Within band alignment (HSE06, as a correction to r²SCAN), the (001) face of tetragonal K2Ba3Hf2O5ClF5 (P4/nmm, No. 129) (against: CdTe) is found to have a HSE06 conduction band offset relative to CdTe of 3.49 eV, a HSE06 hole injection barrier from CdTe of 0.09 eV and a lower of the HSE06 electron and hole injection barriers from CdTe of 0.09 eV.

The (10-10) surface of wurtzite BeSe (P63mc) (atoms: relaxed in HSE06, against: CdTe) was studied in band alignment (HSE06, as a correction to r²SCAN+rVV10), where its HSE06 conduction band offset relative to CdTe equals 1.87 eV, its HSE06 hole injection barrier from CdTe equals 0.68 eV and its lower of the HSE06 electron and hole injection barriers from CdTe equals 0.68 eV.